Simulation summary

With DFT (r2SCAN), we obtain for YMgPd6 in P4/mmm a basal-plane ρe-ph at 300 K of 18.72 uOhm cm, an e-ph resistivity at 300 K (I ∥ c) of 17.74 uOhm cm, an electron-phonon mass enhancement parameter λ of 0.377 and a mean free path of electrons at 300 K of 9.188 nm.
Calculations on MgNi2In in P4/mmm with DFT (r2SCAN) yield a basal-plane ρe-ph at 300 K of 8.298 uOhm cm, an e-ph resistivity at 300 K (I ∥ c) of 6.780 uOhm cm, an electron-phonon mass enhancement parameter λ of 0.245 and a mean free path of electrons at 300 K of 13.46 nm.
Calculations on BaIr2P2 in I4/mmm (fixed BaIr2As2 cell) with DFT (r2SCAN) yield a basal-plane ρe-ph at 300 K of 44.62 uOhm cm, an e-ph resistivity at 300 K (I ∥ c) of 52.24 uOhm cm, an electron-phonon mass enhancement parameter λ of 0.658 and a mean free path of electrons at 300 K of 3.622 nm.
Calculations on NbWC in P3m1 with DFT (r2SCAN) yield a basal-plane ρe-ph at 300 K of 13.44 uOhm cm, an e-ph resistivity at 300 K (I ∥ c) of 10.34 uOhm cm, an electron-phonon mass enhancement parameter λ of 0.375 and a mean free path of electrons at 300 K of 9.159 nm.